Calculated properties

(001)-oriented Fe4Ni surface [I4/mmm], t_film = 21.3 Å by PET-OMat-S (machine-learned potential) → γ_surf 2.56 J/m^2
(110)-oriented zinc-blende gallium antimonide surface, t_film = 6.6 Å by r2SCAN → γ_surf 0.59 J/m^2
(110)-oriented YScInN3 surface [I4mm], t_film = 7.0 Å by SevenNet-l3i5 (machine-learned potential) → γ_surf 0.77 J/m^2
zinc-blende BP [F-43m], (110) surface, 6.4 Å film by PBEsol → γ_surf 2.19 J/m^2